Computed values

| crystal | space group | case | method | remark | ω_max(Γ) [1/cm] |
|---|---|---|---|---|---|
| B2AsSb | P3m1 | -2.4% biaxial strain in the (0001) plane, other dimensions held | PW91 | without LO-TO splitting | 669 |
| MgZnO2 | P3m1 | +2% biaxial strain in the (0001) plane, other dimensions held | PET-OMat-S (machine-learned potential) | without LO-TO splitting | 490 |